Simulation summary

ordered Cs0.5Na0.5Br in P4/nmm, (001) biaxial strain, ε = -1.5% / DFT-HSE06 (remark: doubtful) / directionally averaged hole effective mass (harmonic mean) 1.188 m_e
RbAlBiH in R3m / DFT-HSE06 (remark: doubtful) / directionally averaged hole effective mass (harmonic mean) 0.155 m_e
RaMnTeO6 in P312 / AK13 / directionally averaged hole effective mass (harmonic mean) 2.986 m_e / maximum atom-resolved spin moment 2.941 Bohr magnetons
Pb3S2Se in P6_3/mmc / vdW-DF3-opt1 / directionally averaged hole effective mass (harmonic mean) 0.270 m_e
PbCdF4 in P4/mmm, at a pressure of 10 GPa / mBEEF / directionally averaged hole effective mass (harmonic mean) 2.290 m_e
HfPt2Se3Te3 in P31m / r2SCAN+D3(BJ) / directionally averaged hole effective mass (harmonic mean) 0.770 m_e
BeZn4Se5 in I-4 / PBEsol+D3(BJ) / directionally averaged hole effective mass (harmonic mean) 0.275 m_e
YSc2AlN4 in C2/m / DFT-PBEsol (remark: doubtful: the gap is so narrow that the bands may be inverted) / directionally averaged hole effective mass (harmonic mean) 0.399 m_e
InSnO3 in P-31m / PBEsol+D3 / directionally averaged hole effective mass (harmonic mean) 0.803 m_e
Ca3MgMo4O16 in C2 / DFT-r2SCAN (remark: doubtful) / directionally averaged hole effective mass (harmonic mean) 3.662 m_e
PbTiP2O8 in C2/m / r2SCAN+rVV10 (remark: doubtful) / directionally averaged hole effective mass (harmonic mean) 2.184 m_e
Bi2SSe2 in C2/m, at a pressure of 0.5 GPa / DFT (LDA) (remark: doubtful) / directionally averaged hole effective mass (harmonic mean) 0.648 m_e
Al4GaNP4 in Imm2, +1% [001] uniaxial strain / DFT (LDA) / directionally averaged hole effective mass (harmonic mean) 0.418 m_e
C2N4O4Se3 in C2/c / r2SCAN+D4 (remark: doubtful) / directionally averaged hole effective mass (harmonic mean) 3.621 m_e
Ba4ZrSn2RuO12 in R-3m / DFT-PBEsol / directionally averaged hole effective mass (harmonic mean) 3.340 m_e / maximum atom-resolved spin moment 1.371 Bohr magnetons
ordered In0.5Ga0.5P in P3m1, (0001) biaxial strain, ε = -1.5% / vdW-DF-cx / directionally averaged hole effective mass (harmonic mean) 0.202 m_e
In4GeP2Te in I-42m / DFT-r2SCAN / directionally averaged hole effective mass (harmonic mean) 0.074 m_e / GH 26.55 GPa / VRH-averaged elastic modulus E 68.44 GPa / stiffness matrix element C11 77.16 GPa / stiffness matrix element C12 43.07 GPa
TaVO5 in Pmc2_1, (001) biaxial strain, ε = +4.5% / DFT (LDA) (remark: doubtful) / directionally averaged hole effective mass (harmonic mean) 5.148 m_e
C5H12Cl2N4OZn in P-1, at a pressure of 3 GPa / mTASK (remark: doubtful) / directionally averaged hole effective mass (harmonic mean) 5.295 m_e
C6H3F3 in C2/c / r2SCAN+D3(BJ)-ATM (remark: doubtful) / directionally averaged hole effective mass (harmonic mean) 6.691 m_e
HgGa4As4Se in R3m / SCAN (remark: doubtful: the gap is so narrow that the bands may be inverted) / directionally averaged hole effective mass (harmonic mean) 0.058 m_e
Ag2C2N2TeSe in P3m1 / DFT-PBEsol / directionally averaged hole effective mass (harmonic mean) 0.444 m_e
V2WO8 in Cmm2, -1% biaxial strain in the (001) plane / DFT-r2SCAN / directionally averaged hole effective mass (harmonic mean) 1.852 m_e / strain energy Es 3.135 meV/atom / mean in-plane stress (negative in compression) -3.807 GPa
ZnInSbTe in R3m, fixed ZnInAsTe cell / optPBE-vdW (remark: doubtful: the gap is so narrow that the bands may be inverted) / directionally averaged hole effective mass (harmonic mean) 0.078 m_e
CHF3 in P63, at 8 GPa / r2SCAN+rVV10 (remark: doubtful) / directionally averaged hole effective mass (harmonic mean) 9.003 m_e
Hg3Mg5S7Se in P3m1, -2% biaxial strain in the (0001) plane / DFT-r2SCAN / directionally averaged hole effective mass (harmonic mean) 0.508 m_e / strain energy Es 5.953 meV/atom / mean in-plane stress (negative in compression) -1.950 GPa
ordered Hf0.8Zr0.2Se2, atomically thin sheet, biaxially strained in plane by +0.75% / optPBE-vdW / directionally averaged hole effective mass (harmonic mean) 0.188 m_e
Ga5Al3Se5S3 in P3m1, at 3 GPa / GLLB-SC / directionally averaged hole effective mass (harmonic mean) 0.484 m_e
BaAgPS4 in I-4 / PBEsol+D3 (remark: doubtful: it relaxed to a cell whose proportions differ from the given one's by over 8%) / directionally averaged hole effective mass (harmonic mean) 2.296 m_e
IrBiSe in P213, -0.8% uniaxial strain along [111] / DFT-r2SCAN / directionally averaged hole effective mass (harmonic mean) 0.353 m_e / strain energy Es 0.721 meV/atom / tension-positive uniaxial stress -1.349 GPa
Mg2AsN3 in Cmc21 / DFT-r2SCAN / directionally averaged hole effective mass (harmonic mean) 1.310 m_e / median energy of optical transitions 8.502 eV
CO2 in P4_2/mnm / DFT (LDA) (remark: doubtful) / directionally averaged hole effective mass (harmonic mean) 2.708 m_e